{"compound": "rammelsbergite (NiAs2)", "space_group": "Pnnm", "system": "(010) surface, 11.5 Å film", "method": "PBEsol", "mean density of states in a window of roughly ±0.2 eV centred on EF [states/eV per atom]": 0.481}
{"compound": "VTiTaC₃(110) surface", "space_group": "I4mm", "system": "t_film = 6.5 Å", "method": "PBE", "mean density of states in a window of roughly ±0.2 eV centred on EF [states/eV per atom]": 0.337}
{"compound": "monoclinic Nb₆C₅(110) surface", "space_group": "C2/m", "system": "t_film = 13.6 Å", "method": "PBEsol", "mean density of states in a window of roughly ±0.2 eV centred on EF [states/eV per atom]": 0.438}
{"compound": "C40 VSi2", "space_group": "P6422", "system": "(0001) surface, 8.5 Å film", "method": "PBEsol", "mean density of states in a window of roughly ±0.2 eV centred on EF [states/eV per atom]": 0.645, "DOS spin polarization near EF [%]": -7.13, "largest on-site spin moment [μ_B]": 1.047}
{"compound": "NiAgIn3", "space_group": "P3m1", "system": "(11-20) surface, 4.6 Å film", "method": "PBEsol", "mean density of states in a window of roughly ±0.2 eV centred on EF [states/eV per atom]": 0.587}
{"compound": "NbWSi₄(010) surface", "space_group": "Cmmm", "system": "t_film = 4.0 Å", "method": "PBE", "mean density of states in a window of roughly ±0.2 eV centred on EF [states/eV per atom]": 1.052}
{"compound": "Cu₂Al₃(0001) surface", "space_group": "P3̄m1", "system": "t_film = 5.0 Å", "method": "PW91", "remark": "doubtful", "mean density of states in a window of roughly ±0.2 eV centred on EF [states/eV per atom]": 0.407}
{"compound": "MoP", "system": "(112̄0)-oriented film, ≈10-Å-thick layer", "method": "PBEsol", "mean density of states in a window of roughly ±0.2 eV centred on EF [states/eV per atom]": 0.895}
{"compound": "AlCu", "system": "(110)-oriented film, ≈14 Å thick, Al → Ga substitution at the outermost Al sites", "method": "PBEsol", "remark": "doubtful", "mean density of states in a window of roughly ±0.2 eV centred on EF [states/eV per atom]": 0.319}
{"compound": "tetragonal LaC₂(001) surface", "space_group": "I4/mmm", "system": "t_film = 13.1 Å", "method": "r²SCAN", "mean density of states in a window of roughly ±0.2 eV centred on EF [states/eV per atom]": 0.331}
{"compound": "SnSi₂(110) surface", "space_group": "I4₁/amd", "system": "t_film = 8.7 Å", "method": "r²SCAN", "mean density of states in a window of roughly ±0.2 eV centred on EF [states/eV per atom]": 0.485}
{"compound": "WMoC(001) surface", "space_group": "P2₁/c", "system": "t_film = 9.1 Å", "method": "PBEsol", "mean density of states in a window of roughly ±0.2 eV centred on EF [states/eV per atom]": 0.614}